HSE06 gives orthorhombic In14WN16 (Pmn2_1) a calculated band-gap energy of 1.09 eV.